## Hf2Pt2InSb (space group I-42d, no. 122)
DFT (PBEsol) results
single-crystal elastic constant C44: 75.34 GPa
Poisson's ratio from the Hill-averaged bulk and shear moduli: 0.307
longitudinal wave speed c_L in a polycrystal: 4.298 km s⁻¹
transverse elastic wave velocity in the polycrystal: 2.266 km s⁻¹
Debye temperature from elastic constants: 273.9 K
reciprocal of the direction-averaged inverse hole effective mass: 0.421 m0